Computed values

Crystal	Space group	Method	Remark	Mixing enthalpy with respect to R3m InSe and R3m InS [meV/atom]
In4SeS3	R3m	MACE-MPA-0+D3(BJ) (machine-learned potential)	doubtful: the cell and its end members may not have kept one structure	8.814